Calculated properties

| Compound | Symmetry | Case | Method | Remark | Result |
|---|---|---|---|---|---|
| In5PSb4 | R3m | Ge substituting for Sb (site 4 of 4), 1 in 12 | PBEsol | doubtful: it relaxed to a cell whose proportions differ from the given one's by over 8% | DOS within ~0.4 eV of E$_{F}$ 0.137 states/eV per atom |
| SnSi$_{2}$Ge$_{3}$ | P3m1 | neutral point defect Ge$_{Si}$ (site 1 of 2), cell size N$_{atoms}$ = 24 | LDA | - | DOS within ~0.4 eV of E$_{F}$ 0.077 states/eV per atom |
| ordered Ba$_{0.25}$Sr$_{0.75}$ | Fm$\bar{3}$m | - | r2SCAN | - | DOS within ~0.4 eV of E$_{F}$ 1.417 states/eV per atom; arithmetic mean of the Voigt and Reuss shear moduli 6.25 GPa; polycrystalline Young's modulus (Hill) 15.71 GPa; alloy formation energy referenced to the Im$\bar{3}$m phases of strontium and barium -0.431 meV per atom; Poisson's ratio from the Hill-averaged bulk and shear moduli 0.257 |
| LaY$_{3}$Se$_{4}$ | Pm$\bar{3}$m | point defect Lu$_{La}$, 1 of 4 replaced | PBEsol | - | DOS within ~0.4 eV of E$_{F}$ 0.497 states/eV per atom |
| Li$_{9}$Al$_{4}$ | P$\bar{1}$ | point defect Ge$_{Al}$ (site 1 of 2), 1 of 8 replaced | PBE+D3 | - | DOS within ~0.4 eV of E$_{F}$ 0.235 states/eV per atom |
| LuNi$_{4}$As$_{2}$ | P4$_{2}$/mnm | - | PBE | - | DOS within ~0.4 eV of E$_{F}$ 0.716 states/eV per atom |
| HfTaS3Se | #156 | substitutional Nb impurity at the Hf site (Nb_Hf), site fraction 1/4 | optB88-vdW | - | DOS within ~0.4 eV of E$_{F}$ 0.402 states/eV per atom |
| GaAl$_{3}$N$_{3}$P | P3m1 | point defect Zn$_{Al}$ (site 3 of 3), 16.7% Zn doping | PBE | - | DOS within ~0.4 eV of E$_{F}$ 0.091 states/eV per atom |
| TiCrC$_{2}$ | R$\bar{3}$m | - | revTPSS | doubtful: the average over energy may be far from the value at the Fermi level itself, and can even change the other way | DOS within ~0.4 eV of E$_{F}$ 0.556 states/eV per atom |
| HfSeTe | - | point defect Nb$_{Hf}$ in a sheet, 14.3% Nb doping | PBE | doubtful | DOS within ~0.4 eV of E$_{F}$ 0.348 states/eV per atom |
| VTaNbC$_{3}$ | P3m1 | neutral point defect v$_{V}$, cell size N$_{atoms}$ = 24 | WC | - | DOS within ~0.4 eV of E$_{F}$ 0.331 states/eV per atom |
| TaMoS$_{2}$Se$_{2}$ | R3m | neutral point defect V$_{Se}$ (next to 3 Ta), cell size N$_{atoms}$ = 24 | PBE+D3(BJ) | - | DOS within ~0.4 eV of E$_{F}$ 0.226 states/eV per atom |
| HfZrTiN$_{3}$ | P3m1 | neutral point defect C$_{i}$, cell size N$_{atoms}$ = 24 | PBEsol | - | DOS within ~0.4 eV of E$_{F}$ 0.295 states/eV per atom |
| YSc$_{2}$N$_{3}$ | P$\bar{3}$m1 | point defect Ge$_{N}$ (next to 3 Sc and 3 Y), 1 of 12 replaced | vdW-DF | - | DOS within ~0.4 eV of E$_{F}$ 0.178 states/eV per atom |
| MoSTe | P3m1 | - | LDA | - | DOS within ~0.4 eV of E$_{F}$ 0.116 states/eV per atom |
| ScNbB$_{2}$ | Pmn2$_{1}$ | neutral point defect V$_{Nb}$, cell size N$_{atoms}$ = 32 | r2SCAN | - | DOS within ~0.4 eV of E$_{F}$ 0.518 states/eV per atom |